First-principles data

When the NBN adsorbate on Ir(211) is calculated with RPBE//rev-vdW-DF2 (remark: the same calculation in rev-vdW-DF2 missed its lab check), the formation energy referenced to gas-phase NH3, BH3 and H2 is 0.32 eV.
We ran RPBE//rev-vdW-DF2 on RhHCl2 on Al/Rh-terminated RhAl(110) (remark: the same calculation in rev-vdW-DF2 missed its lab check) and found that its energy of formation from Rh(s), HCl(g) and H2(g) is -0.94 eV.